{"compound": "ScNi4P2", "space_group": "P42/mnm", "system": "(211) surface, no spin", "method": "r2SCAN meta-GGA", "surface energy [J/m2]": 1.75}